Computed values

r2SCAN+rVV10 predicts that the reaction O-H* + Si2Cl6 → O-Si(SiCl3)Cl2* + HCl (first ligand exchange; SiCl3 = trichlorosilyl) on Ge(100) (2×1) dimer surface, one OH and one H per dimer, OH on the same-side atom of successive dimers (1.28 nm² supercell) has a change in activation energy on including ZPE, with the adsorbed state as the initial state of 0.00 eV, a ZPE contribution to the saddle-point energy relative to the separated reactants of 0.02 eV, a zero-point energy correction to the adsorption energy before reaction of 0.03 eV and a ZPE correction to the reaction energy, separated reactants → separated products of -0.10 eV.